DFT results

Compound & Symmetry & Functional & Formation energy [eV per atom] & observed \\
\hline
Tl2BaTe2 & R-3m & r2SCAN+rVV10 & -1.03 & - \\
chalcopyrite AgInSe2 & - & DFT-r2SCAN & -0.54 & formation enthalpy -241.8 kJ/mol \\
potassium magnesium silicide K6MgSi8 & Pa-3, cubic & DFT-r2SCAN & -0.10 & - \\
ZrOS & Pmmn & DFT-PBE & -2.35 & - \\
vanadium antimonide VSb2 & Pnnm, orthorhombic & DFT-r2SCAN & -0.14 & - \\
Be2(PO4)F & P21 & DFT-r2SCAN & -2.82 & - \\
ScCuSn & F-43m & DFT-r2SCAN & -0.61 & - \\
strontium copper silicide SrCuSi & P-6m2, hexagonal & DFT-r2SCAN & -0.38 & - \\
SbXeF9 & P1, triclinic & DFT-r2SCAN & -1.62 & - \\
Pd-Pb-Sn compound Pd2PbSn3 & Fmm2, orthorhombic & DFT-r2SCAN & -0.24 & - \\
cesium lanthanum gold chloride Cs2LaAuCl6 & Fm-3m, cubic & r2SCAN+rVV10 & -2.06 & - \\
yttrium mercury fluoride Y2HgF7 & P-1, triclinic & DFT-PBE & -3.49 & - \\
lead tin selenide PbSnSe2 & R-3m, rhombohedral & DFT-r2SCAN & -0.54 & - \\
AgAlTe2 & I-42d & DFT-PBE & -0.36 & - \\
cesium thallium bismuth antimonide Cs2TlBiSb2 & Cm, monoclinic & r2SCAN+rVV10 & -0.43 & - \\
Fe3O5 & P-1 & r2SCAN+U & -1.51 & - \\
Na2Ca2(O2)3 & I213 & DFT-r2SCAN & -1.71 & - \\
LaMo4C4 & I4/m & DFT-r2SCAN & -0.24 & - \\
Ca-In-Bi compound CaIn2Bi2 & P63/mmc, hexagonal & r2SCAN+rVV10 & -0.42 & - \\
Cs6O2IBr & P-6m2, hexagonal & r2SCAN+rVV10 & -1.54 & - \\
CsLaAlAsTe2 & Cmcm, orthorhombic & DFT-PBE & -1.08 & - \\
Ba-Y-Ni compound Ba8YNi & P-3m1, trigonal & DFT-r2SCAN & -0.04 & - \\
BiMnO3 & Pnma & DFT-PBE & -1.40 & - \\
ZrTiAs2 & P63mc & DFT-r2SCAN & -1.19 & - \\